* MgCoNi [Amm2, No. 38]: r²SCAN computed E_g 0.00 eV
* Fe2MnAl [I4/mmm], (112) surface: RPBE RPBE-calculated hydrogen adsorption energy ΔE_H* -0.63 eV, ΔE_CH3* (RPBE) 0.63 eV, E_ads(H) − E_ads(CH3) (RPBE) -1.25 eV
* Ca7MnZr8(BO3)16 [R-3, No. 148]: r²SCAN shear modulus 59 GPa, Young's modulus of elasticity 153 GPa
* Ca3La2Ag3TiF18 [P1, No. 1]: r²SCAN computed lowest direct bandgap 1.56 eV